When GaAl2As2Sb (Imm2) is calculated with PBEsol, the ΔEf is -0.3 eV atom⁻¹.

When Ge4Sb2Te5Se (Pm) is calculated with r2SCAN+rVV10, the DOS near EF (about ±0.4 eV) is 0.236 states/eV per atom and the energy of mixing ΔE_mix (reference states: Ge2SbSe3 and Ge2SbTe3, both in space group P21/m) is -0.288 meV atom⁻¹.

We ran HSE06 on the YTaN2O (110) surface (Pmc2_1) (9.4 Å thick) and found that its electron affinity χ is 2.9 eV.

When Ti3Rh2Cu2Al (Pmm2) is calculated with r2SCAN, the lattice parameter a is 4.309 Å, the b-axis lattice constant is 4.390 Å, the lattice constant c is 6.155 Å, the volumetric mass density is 7.179 g/cm³, the average nearest-neighbor distance is 2.500 Å and the Ti–neighbour distance averaged over the 4 closest atoms is 2.567 Å.

When the Pb3Zn2S2Te3 (010) surface (Cm) (8.2 Å thick) is calculated with HSE06, the theoretical minimum direct energy gap is 1.622 eV.

When a neutral nitrogen self-interstitial in Mn6CN2 (P-31m) (supercell size: 27 atoms) is calculated with WC, the DOS near EF (about ±0.4 eV) is 0.718 states/eV per atom, the spin polarisation near the Fermi level is 1.85 %, the total magnetization of the cell is 36.12 Bohr magnetons and the max. atomic spin moment ms is 2.202 Bohr magnetons.

We ran MACE-MPA-0 (machine-learned potential) on a neutral germanium vacancy (site 4 of 6) in SnGe11 (P-4m2) (24-atom supercell, Ge-rich conditions) and found that its formation energy is 2.0 eV.

We ran HSE06 on the (010) surface of BaTeI (Immm) (13.0 Å film) and found that its E_vac − E_VBM is 5.3 eV.

We ran HSE06 on the MgCdS2 (100) surface (P-4m2) (14.2 Å thick) and found that its surface energy σ is 0.5 J/m2.

We ran LDA on a two-dimensional (2D) nanosheet of 1T-tantalum ditelluride (P-3m1) (4 monolayers) and found that its work function Φ is 4.7 eV.

We ran SG4 on Sr2Pd5P2 (P4/mmm) and found that its DOS near EF (about ±0.4 eV) is 0.377 states/eV per atom.

We ran PBEsol on an oxygen dopant on a chlorine site (site 1 of 2) in Rb2VF2Cl4 (C2/m) (1/16 substitution) and found that its substitution energy E_sub is -0.8 eV.

We ran HSE06 on Na substituting for Ba (site 2 of 4) in Ba5CrN5 (C2/m) (1 in 20) and found that its theoretical largest Eg near the Fermi energy is 0.207 eV, its theoretical E_gap (HOMO-LUMO) is 0.058 eV, its total magnetization of the cell is 1 Bohr magnetons and its max. atomic spin moment ms is 0.012 Bohr magnetons.

We ran SCAN+rVV10 on a neutral Y vacancy (13-fold site) in Y8Ru (P-62m) (27-atom cell, Y-rich) (remark: doubtful: it includes the strain energy of another functional's geometry) and found that its formation energy is 1.9 eV.

We ran PBEsol on a lithium dopant on a palladium site in Ba4Pd3 (I-43d) (1/12 substitution) and found that its DOS near EF (about ±0.4 eV) is 0.556 states/eV per atom.

We ran LDA on BaRh4Sn6 (I-42m) and found that its DOS near EF (about ±0.4 eV) is 0.338 states/eV per atom.